DFT results

Crystal & Case & Method & Remark & Activation barrier from the adsorbed reactant [eV] & Reverse activation barrier from the separately adsorbed products [eV] \\
\hline
reaction Ru(C6H6)(chd)* → Ru(cyclo[CCHCHCHCHCH])(chd)* + H* on Ru(0001) precovered with 2.5 CN per nm² & 1.59 nm² cell, chd: 1,3-cyclohexadiene & r2SCAN+rVV10//rev-vdW-DF2 & the same calculation in rev-vdW-DF2 missed its lab check on clean surfaces' barriers & 0.81 & 3.70 \\